crystal  symmetry  functional  remark  energy of formation [eV/atom]
cubic double perovskite AlSr2SbO6  -  DFT (LDA)  doubtful: it includes the strain energy of another functional's geometry  -2.90
NaKRbAs  P6_3mc  DFT-r2SCAN  -  -0.49
TaCa2ScO6  Fm-3m  DFT-r2SCAN  -  -3.39
GaLu2Si2  Immm  DFT-r2SCAN  -  -0.71
Hg4SSe3  Pmm2  DFT-HSE06  -  -0.29
K2Cu  P6/mmm  RPA@r²SCAN  -  0.45
Al2CuPSe2  I-4m2  WC  doubtful: it includes the strain energy of another functional's geometry  -0.57
TiAg2N2  P-3m1  WC  doubtful: it includes the strain energy of another functional's geometry  -0.30
ordered Mg0.625Cd0.375  Cmmm  DFT-PBEsol  -  -0.09
AuCuPdSn  Ama2  vdW-DF-cx  doubtful: it includes the strain energy of another functional's geometry  -0.20
BiInF6  R-3  DFT-PBEsol  doubtful: it relaxed to a cell whose proportions differ from the given one's by over 8%  -2.43
Co4Ta3Ge2Si2  Immm  mBEEF  doubtful: it includes the strain energy of another functional's geometry  -0.44
Al6Cu3Co  P3m1  DFT-HSE06  doubtful: it includes the strain energy of another functional's geometry  -0.27
Sn3Pd2Cu6Sb  Pmm2  DFT-r2SCAN  doubtful: it includes the strain energy of another functional's geometry  0.03
Sr2HfNbSe6  P4/mmm  optB86b-vdW  -  -1.25
AuNi2In2  I4mm  DFT-HSE06  doubtful: it relaxed to a cell whose proportions differ from the given one's by over 8%  0.07